First-principles data

orthorhombic MoNb6HfN8 (space group Pmm2, no. 25), Ta replacing Nb (TaNb) (site 3 of 6), 1 in 12
functional: PBEsol
ΔE_sub: 0.09 eV

tetragonal Cd2OSe (space group I-42d, no. 122)
functional: PBEsol
heat of formation: -0.75 eV atom⁻¹

trigonal Nb2SrBa3O9 (space group P-3m1, no. 164)
functional: HSE06
unit-cell parameter a: 5.929 Å
lattice constant c: 7.705 Å

monoclinic AgMgCl3 (space group P2_1/m, no. 11), neutral missing Ag atom (VAg), 40-atom cell
functional: BLYP
remark: doubtful: the moment doesn't fit the electron count, so bands are partly filled on this k-mesh
total magnetization of the cell: 0.614 μB
highest spin magnetic moment among all atomic sites: 0.050 μB

HfAu2Zn (space group Fm-3m), (110) surface, 6.9 Å film
functional: PET-OMat-S (machine-learned potential)
E_surf: 1.20 J/m2

Ag2CO3 (space group P-6), Si substituting for C (site 1 of 3), 1 in 6
functional: HSE06
calculated widest DOS gap near the Fermi level EF: 1.526 eV
calculated gap between the highest occupied and lowest unoccupied levels: 1.526 eV
observed: undoped Ag2CO3 (monoclinic, P21/m): band gap 2.5 eV

trigonal Pt2Nb3Ti4 (space group P-3m1, no. 164)
functional: PET-OMat-S (machine-learned potential)
polycrystalline shear modulus in the Voigt-Reuss-Hill approximation: 67.82 GPa
Young's modulus (Voigt–Reuss–Hill average): 179.1 GPa
elastic constant C11: 254.3 GPa
elastic constant C12: 130.0 GPa
elastic constant C13: 120.2 GPa
elastic constant C33: 244.6 GPa

cubic ordered Ba0.5Sr0.5Mg2 (space group F-43m, no. 216), neutral H interstitial (H_i), 24-atom cell
functional: LAK
DOS near EF (about ±0.4 eV): 0.703 states/eV per atom

monoclinic zinc tungstate (space group P2/c, no. 13), Bi replacing W (BiW), 1 in 8
functional: HSE06
remark: doubtful: it includes the strain energy of another functional's geometry
ΔE_sub: 8.90 eV

ZnSiO3 (space group R3m), (11-20) surface, 6.3 Å film
functional: optPBE-vdW
ionisation energy: 6.56 eV

trigonal Cs3F2Cl (space group P-3m1, no. 164), (10-10) facet, 7.6 Å film
functional: HSE06
mean nearest-neighbour (NN) spacing: 2.796 Å
film thickness (nucleus to nucleus): 6.015 Å
shortest interatomic contact: 2.686 Å

cubic VNbF6 (space group Fm-3m, no. 225), Mo replacing Nb (Mo_Nb), 1 in 4
functional: r2SCAN
remark: not the ground state
DOS near EF (about ±0.4 eV): 0.432 states/eV per atom
electron spin polarization in an energy window around EF: 99.99 %
total magnetization of the cell: 17 μB
highest spin magnetic moment among all atomic sites: 2.149 μB

U2Ni2Sn (space group P4/mbm), (100) surface, 13.3 Å film
functional: LDA
vacuum work function: 3.72 eV

Fe3Ge (space group Pm-3m), Cr substituting for Fe, 1 in 24
functional: r2SCAN+rVV10
DOS near EF (about ±0.4 eV): 0.455 states/eV per atom
electron spin polarization in an energy window around EF: -4.88 %
total magnetization of the cell: 59.61 μB
highest spin magnetic moment among all atomic sites: 2.731 μB

MnFe8 (space group I4/mmm), (100) surface, 8.4 Å film
functional: HSE06
DOS near EF (about ±0.2 eV): 0.424 states/eV per atom
electron spin polarization in an energy window around EF: -48.71 %
highest spin magnetic moment among all atomic sites: 3.345 μB

A15 AlV3, Li replacing Al (Li_Al), 1 in 8
functional: r2SCAN
unit-cell parameter a: 4.784 Å
average nearest-neighbor distance at the 12-coordinate dopant site: 2.684 Å
relative change in mean atomic volume: -0.134 %